Simulation summary

## ScInSe₃ (space group P3m1)
PBE0 results
calculated minimum direct band gap: 2.672 eV

## Au2CuIn (space group P4/mmm), +1% biaxial strain in the (001) plane
PBEsol results
calculated energy gap: 0.00 eV

## Pb2ZrTiO6 (space group R3m)
MACE-MPA-0+D3(BJ) (machine-learned potential) results
cell volume per atom: 13.7 Å3/atom

## gamma-HMnO₂, sheared by +1.5% between the [100] and [010] axes
PBEsol results
harmonic average of the effective mass of holes over crystal directions: 1.697 m0
highest spin magnetic moment among all atomic sites: 3.463 μ_B
strain energy: 0.397 meV atom⁻¹
stress in shear: 1.018 GPa